{"compound": "TlPbI3", "space_group": "Pm-3m, cubic", "method": "MS2", "formation energy [eV per atom]": -0.6}